LaLuO3 [P3m1] / RPBE (remark: doubtful) / effective mass of electrons: 1.33 m_0